DFT results

Compound & System & Method & Remark & Infrared intensity (per cell, summed over both in-plane directions) [km/mol] \\
\hline
α-cristobalite SiO2(101) with 4.9 single silanols per nm² & band of the symmetric C-H stretch of CH3 bonded to O (one mode per cell) at the reacting site after the step O-H* + Hf(MeCp)2Me(OMe) → O-Hf(MeCp)Me(OMe)* + MeCpH, 1.6 nm² cell & PBEsol & not checked against measurements; the product may have lower forms; rough, from few k-points & 110 \\